Computed values

Sm-Pd-Zn compound SmPdZn (P$\bar{6}$2m, #189) by BEEF-vdW => formation energy per atom -0.63 eV per atom
Sr-Zn-In-Ga compound Sr$_2$Zn$_2$In$_3$Ga$_3$ (C2, #5) by PET-OMat-S (machine-learned potential) => formation energy per atom -0.33 eV per atom
titanium rhodium tin germanide Ti$_3$Rh$_6$Sn$_2$Ge (Immm, #71) by PET-OMAD-S (machine-learned potential) => formation energy per atom -0.77 eV per atom
Sc-Pt-Pd-In compound ScPtPdIn (F$\bar{4}$3m, #216) by TM (remark: doubtful: it includes the strain energy of another functional's geometry) => formation energy per atom -0.90 eV per atom
Mg3SSe2 (Immm) by r2SCAN => formation energy per atom -1.53 eV per atom
Ti-Pd-In compound TiPd$_2$In (Fm$\bar{3}$m, #225) by optB88-vdW (remark: doubtful: it includes the strain energy of another functional's geometry) => formation energy per atom -0.53 eV per atom
Y-Pt compound Y$_3$Pt (Pnma, #62) by MACE-MPA-0 (machine-learned potential) => formation energy per atom -0.71 eV per atom
Sr-Ni-In compound SrNiIn (Pnma, #62) by HSE06 (remark: doubtful: it includes the strain energy of another functional's geometry) => formation energy per atom -0.26 eV per atom
V12MoWMn2 (I4/mmm) by HSE06 => formation energy per atom 0.12 eV per atom
Y2CrFe3Co2C2 (Fmmm) by HSE06 (remark: doubtful: the cell isn't fully relaxed) => formation energy per atom 0.09 eV per atom
Mn-Fe compound MnFe$_3$ (I4/mmm, #139) by PET-OMat-S (machine-learned potential) => formation energy per atom 0.05 eV per atom
zirconium titanium nitride Zr$_4$TiN$_5$ (R$\bar{3}$m, #166) by vdW-DF (remark: doubtful: it includes the strain energy of another functional's geometry) => formation energy per atom -1.92 eV per atom
Mg$_2$Cd$_2$Hg$_4$TeSe$_7$ (I4mm, #107) by PET-OMat-S (machine-learned potential) => formation energy per atom -0.38 eV per atom
LaY5Sb6 (C2/m) by PBEsol => formation energy per atom -1.21 eV per atom
Rb6Li2Ag4BiSb3 (Cm) by r2SCAN => formation energy per atom -0.41 eV per atom
Bi$_3$SbSi$_6$S$_{18}$ (P3, #143) by LDA (remark: doubtful: it includes the strain energy of another functional's geometry) => formation energy per atom -0.50 eV per atom
hafnium cobalt germanide HfCo$_4$Ge$_6$ (I$\bar{4}$2m, #121) by GAM (remark: doubtful: it includes the strain energy of another functional's geometry) => formation energy per atom -0.11 eV per atom
RbKNaSb (F-43m) by WC (remark: doubtful: it includes the strain energy of another functional's geometry) => formation energy per atom -0.41 eV per atom
Ti-In compound Ti$_2$In (P6$_3$/mmc, #194) by LDA (remark: doubtful: it includes the strain energy of another functional's geometry) => formation energy per atom -0.17 eV per atom
Sc-Pd-Ga compound ScPdGa (P$\bar{6}$m2, #187) by r2SCAN => formation energy per atom -0.86 eV per atom
L12 VPd$_3$ by r2SCAN => formation energy per atom -0.26 eV per atom
Sr-Ag compound Sr$_8$Ag (I4/mmm, #139) by HSE06 (remark: doubtful: it includes the strain energy of another functional's geometry) => formation energy per atom 0.04 eV per atom
Mg-La-Cu compound MgLaCu$_2$ (P6$_3$/mmc, #194) by HSE06 (remark: doubtful: it includes the strain energy of another functional's geometry) => formation energy per atom -0.19 eV per atom
In$_3$Ga$_5$Se$_4$S$_4$ (Pm, #6) by PBEsol+D3 (remark: doubtful: it includes the strain energy of another functional's geometry) => formation energy per atom -0.61 eV per atom